First-principles data

According to HSE06 hybrid DFT, Cr on Zn's site in wurtzite ZnO [P63mc] (charge +1, spin 3/2, about Cs symmetry, nucleus: Zn with 4 O at 1.95 to 2.05 Å, 3.21 Å from the atom with the most spin) (remark: the isotropic part lacks core polarization) has an isotropic part of the zinc-67 hyperfine coupling of 1.41 MHz and a ⁶⁷Zn anisotropic hyperfine constant b (A∥ = a + 2b) of 0.18 MHz.